When a CuInP2S6-type monolayer of CuInP2S6 (at -1% biaxial strain, uniform polarization reversal at fixed lattice, starting with the dipole pointing up, s is the path length over all atoms) is calculated with r2SCAN+rVV10 (remark: not checked against measurements), the energy relative to the start at s = 0.27 Å is 28.3 meV per 10-atom cell, the energy relative to the start at s = 0.55 Å is 89.7 meV per 10-atom cell, the energy relative to the start at s = 0.85 Å is 153.4 meV per 10-atom cell, the energy relative to the start at s = 1.17 Å is 204.8 meV per 10-atom cell, the energy relative to the start at s = 1.42 Å is 220.1 meV per 10-atom cell and the energy relative to the start at s = 1.72 Å is 212.1 meV per 10-atom cell.